r²SCAN+rVV10 run on rhombohedral Mg3Be4P4S in R-3m finished: bulk modulus K = 92 GPa
r2SCAN run on hexagonal MoMn4Ru3 in P-6m2 finished: formation energy from the elements = 0.01 eV/atom
r²SCAN+rVV10 run on monoclinic Sn3SbAs in C2/m finished: theoretical density = 6.94 g/cm^3, crystal binding energy relative to isolated atoms = 3.25 eV/atom, density of states at the Fermi level = 0.381 per eV per atom
r2SCAN run on Sc2MoO6 in C2/c finished: calculated direct gap Eg^dir = 2.97 eV
r2SCAN run on orthorhombic KMnMoO4F in Pna2_1 finished: formation energy from the elements = -2.36 eV/atom
r2SCAN run on monoclinic Cr3S4 finished: formation energy from the elements = -1.02 eV/atom; vs observed: formation enthalpy -599.2 kJ/mol (brezinaite, 298.15 K)
a learned potential, at 300 K with vibrations, on a structure that the potential relaxed and DFT didn't run on tetragonal BiOF in P4/nmm finished: vibrationally corrected equilibrium volume at 300 K (machine learning interatomic potential) = 15.22 Å3/atom
r2SCAN run on monoclinic Al3O5H in C2/c finished: magnetization M = 0.00 μ_B/atom
HSE06+D3 run on triclinic RhMo2Te4 in P-1 finished: magnetization M = 0.00 μ_B/atom
r²SCAN+U+rVV10 run on monoclinic Fe3TaO7 in C2/m (remark: the magnetic order is undecided) finished: maximum on-site magnetic moment = 4.08 μ_B, spontaneous magnetization = 0.40 T, magnetic energy difference ΔE = E_other − EFM (lowest-energy other order) = -61.4 meV per magnetic atom
r2SCAN run on hexagonal Zr3O2 in P6/mmm, no spin finished: mean atomic volume = 14.8 Å3/atom
r²SCAN+rVV10 run on orthorhombic Na4AlNH4 in Cmc2_1 finished: mean atomic volume = 12.8 Å3/atom